Simulation summary

When the reaction O-BMe2* + NH3 → O-BMe(NH2)* + CH4 (co-reactant's ligand exchange; following O-H* + BMe3 → O-BMe2* + CH4; the grafted B is bonded to one O of the surface) on (101) surface of α-cristobalite SiO₂ with 4.9 Q³ silanols per nm² (slab area 1.63 nm² per cell) is calculated with r2SCAN+rVV10, the highest occupied orbital energy E_HOMO of the unreacted slab (vacuum level at zero) is -7.34 eV, the vacuum-aligned lowest empty level of the slab before the surface reaction is -1.45 eV and the outward dipole moment of the cell at the transition state relative to the unreacted surface is 0.56 e Å.